[DD-RSH-CAM] K2Ag2TiS4 [C222, no. 21], neutral O interstitial defect, supercell of 36 atoms: calculated largest gap near EF = 3.395 eV, calculated gap between the highest occupied and lowest unoccupied levels = 3.395 eV